Computed values

formula  space group  system  functional  result
PdNbZr2(1 1 0) surface  P4/mmm  9.5 Å film  v2-sregTM  E_vac − EF 4.09 eV
Cr2Rh3Zn  P4/mmm  (110) surface, 8.5 Å film  r²SCAN  density of states N(E) averaged over approximately EF ± 0.2 eV 0.892 states/eV per atom; electron spin polarization in an energy window around EF 56.40 %; largest single-site spin moment (m_max) 3.486 μ_B